Calculated properties

Within HSE06, the (100) face of NiO$_{3}$Si (C2/c) (terminated by a half layer of Ni over 2 O, from the bulk band edges) is found to have a valence band maximum below the vacuum level of 6.36 eV.
The (100) surface of Ga2GeO4 (Ama2) (ending in GeO over O, from the bulk band edges) was studied in r2SCAN, where its valence band maximum below the vacuum level equals 6.89 eV.
The (001) surface of BaCu3O4 (Cmmm) (ending in half a plane of Ba over Cu3O4, from the bulk band edges) was studied in HSE06, where its valence band maximum below the vacuum level equals 2.79 eV.
The (111) surface of Cu2ZnSiSe2S2 (Fmm2) (ending in half a plane of Zn over S, from the bulk band edges) was studied in HSE06, where its valence band maximum below the vacuum level equals 5.97 eV.
The (11$\bar{2}$0) face of nowackiite (As$_{4}$Cu$_{6}$S$_{12}$Zn$_{3}$) (terminated by CuS over ZnS, from the bulk band edges) was studied in r2SCAN, where its valence band maximum below the vacuum level equals 4.77 eV.
The (011) face of CuHfSe$_{3}$Tl (Cmcm) (terminated by Cu over Se, from the bulk band edges) was studied in HSE06, where its valence band maximum below the vacuum level equals 5.28 eV.
The (011) face of Br$_{3}$H$_{3}$NSc (P$\bar{1}$) (terminated by 2 H over Br, from the bulk band edges) was studied in r2SCAN+rVV10, where its valence band maximum below the vacuum level equals 6.75 eV.
The (101) surface of KTlBr4 (Pnna) (ending in Br over Tl, Br, Br, Br and K, from the bulk band edges) was studied in r2SCAN+rVV10, where its valence band maximum below the vacuum level equals 8.11 eV.